Calculated properties

Ga2ScInN4 (R3m) was studied in PET-OMAD-S (machine-learned potential), where its atomic volume equals 11 Å³/atom.